Simulation summary

LAK on r2SCAN geometries run on a-InGaZnO₄, O atom (bonded to 2 In, 1 Ga and 1 Zn; 2.91 Å from the defect) at an O vacancy (charge +2; the missing O was bonded to 1 In and 2 Zn; nearest metals In at 2.2 Å, Zn at 2.4 Å, Zn at 2.5 Å, Ga at 2.7 Å and Ga at 2.8 Å) (remark: such values missed their lab check; a learned potential made the glass) finished: quadrupole coupling C_Q of ¹⁷O = -1.52 MHz